Ir5Ge7 in I4mm, neutral Ir-on-Ge antisite (5-fold site), 36-atom cell, Ge-rich
functional: HSE
remark: doubtful: it includes the strain energy of another functional's geometry
formation energy: 4.22 eV

Rh2DySi2 in I4/mmm, no. 139
functional: PET-OMat-S (machine-learned potential)
enthalpy of formation: -1.12 eV/atom

Sc5Y3N8 in P2/m, no. 10, neutral Sc_Y (site 3 of 3), 32-atom cell
functional: HSE
calculated maximum bandgap in the neighbourhood of the Fermi energy: 0.948 eV
calculated highest occupied to lowest unoccupied eigenvalue gap: 0.948 eV

Sn3Pt12Sc in P4/mmm, no. 123, neutral Va_Sn (site 2 of 2), 32-atom cell, from the pure elements
functional: r²SCAN
formation energy: 2.42 eV

TiMg7H16 in Fm-3m, no. 225
functional: GGA-PBEsol
remark: doubtful
near-EF spin polarization: 16.94 %

PdMnNb2 (110) in P4/mmm, no. 123, 8.1 Å film
functional: HSE
workfunction: 4.15 eV

tetragonal strontium hafnate, Ta_Hf, 25% Ta
functional: r²SCAN
remark: doubtful
calculated maximum bandgap in the neighbourhood of the Fermi energy: 3.946 eV
measured: undoped SrHfO3 (cubic perovskite, Pm-3m): band gap 6.1 eV

D022 vanadium trialuminide, Sc_V, 1 in 9
functional: SevenNet-0 (machine-learned potential)
substitution energy E_sub: -0.74 eV

ZrHf4Se6Te4 in P3m1, no. 156, Sb_Te (site 2 of 4), 1 in 12
functional: HISS
mean density of states in a window of roughly ±0.4 eV centred on EF: 0.088 states/eV per atom

Ga4Zn2Ta in I4/mmm, no. 139, neutral Ga_i, 28-atom cell, from the pure elements
functional: PET-OMat-S (machine-learned potential)
formation energy: 0.51 eV

cadmium silicon phosphide chalcopyrite
functional: optB88-vdW
calculated maximum bandgap in the neighbourhood of the Fermi energy: 1.477 eV
calculated highest occupied to lowest unoccupied eigenvalue gap: 1.477 eV
measured: band gap 2.25 eV

GaFe6Mn in P-6m2, no. 187
functional: GGA-PBEsol
remark: doubtful
elastic constant C13: 94.41 GPa
elastic constant C33: 407.4 GPa
elastic constant C44: 97.49 GPa
highest spin moment of any atom: 2.516 Bohr magnetons
Hill-averaged Poisson ratio: 0.256
longitudinal sound speed in the polycrystalline material: 6.085 km s⁻¹

Bi2SrO6 in P-31m, no. 162, Nb_Bi, 16.7% Nb
functional: TASK
calculated maximum bandgap in the neighbourhood of the Fermi energy: 2.295 eV
calculated highest occupied to lowest unoccupied eigenvalue gap: 2.295 eV
measured: undoped Bi2SrO6 (P-31m): optical gap 2.0 eV (diffuse reflectance)

GaZn3O4 in I-42m, no. 121, neutral Ga_Zn (site 1 of 2), 32-atom cell
functional: r²SCAN
mean density of states in a window of roughly ±0.4 eV centred on EF: 0.101 states/eV per atom

Ni4Pd (110) in I4/m, no. 87, 12.0 Å film
functional: GGA-PBEsol
mean density of states in a window of roughly ±0.2 eV centred on EF: 1.679 states/eV per atom
near-EF spin polarization: -79.20 %
highest spin moment of any atom: 0.833 Bohr magnetons

PdKCsH6 in F-43m, no. 216
functional: HSE
average volume per atom: 18.3 Å^3/atom

NiPt2Y3 in P4/mmm, no. 123
functional: SevenNet-0 (machine-learned potential)
enthalpy of formation: -0.93 eV/atom

RhRb4O5 in I4, no. 79, Cl_O (site 1 of 2), 1 in 15
functional: DD-r2SCANH
calculated highest occupied to lowest unoccupied eigenvalue gap: 1.329 eV
total magnetic moment per cell: 8 Bohr magnetons
highest spin moment of any atom: 1.360 Bohr magnetons

Al4B2N2AsP3 in P1, no. 1
functional: HSE
ΔE_mix vs. Cm Al2BNP2 and Cm Al2BNAs2: -1.425 meV/atom

Pt4CeB in P6/mmm, no. 191
functional: r²SCAN
mean density of states in a window of roughly ±0.4 eV centred on EF: 0.685 states/eV per atom
near-EF spin polarization: 51.65 %
highest spin moment of any atom: 0.909 Bohr magnetons

Al2CuCo in Fm-3m, no. 225, neutral Al_Cu, 32-atom cell, from the pure elements
functional: PET-OMat-S (machine-learned potential)
formation energy: 0.78 eV

TaNb2TiC4 in P4/mmm, no. 123, neutral Va_C (next to 2 Nb, 2 Ta and 2 Ti), 32-atom cell, from the pure elements
functional: HSE
remark: doubtful: it includes the strain energy of another functional's geometry
formation energy: 0.35 eV

4Hc-tantalum diselenide, Ti_Ta (site 1 of 2), 1 in 16
functional: r2SCAN+D3(BJ)
a-axis lattice constant: 3.454 Å
unit-cell edge length c: 25.66 Å
mean dopant-site bond length (CN = 6): 2.577 Å

Heusler TiPd2Sn in Fm-3m, (110) surface, 4.5 Å film
functional: GGA-PBEsol
workfunction: 4.44 eV